- TaCuZn2 in P4mm: PET-OMat-S (machine-learned potential) bulk modulus K 120 GPa
- V₂Ir₃Al (110) surface in P4/mmm, 5.9 Å film: SevenNet-0 (machine-learned potential) surface energy 1.70 J/m²
- Hf₂MoPd in Fm-3m, neutral hafnium-on-molybdenum antisite (Hf_{Mo}), 32-atom cell, from the pure elements: r2SCAN+SOC (remark: doubtful: it includes the strain energy of another functional's geometry) formation energy E_f 1.68 eV
- A15 Mo₃Ge in Pm-3n, lithium on the molybdenum site (Li_{Mo}), 1 in 24: WC (remark: doubtful: it includes the strain energy of another functional's geometry) substitution energy 0.68 eV